With MACE-MPA-0 (machine-learned potential), we obtain for Sc3YO6 (#148) a volume of 14 A^3/atom.